Simulation summary

With PBEsol, we obtain for Sn₄Ge₃Si₅ (space group Cm) a cell volume per atom of 27 Å^3/atom.

Calculations on the indium gallium phosphide In₂GaP₃ (space group Imm2) with optB88-vdW yield a cell volume per atom of 25 Å^3/atom.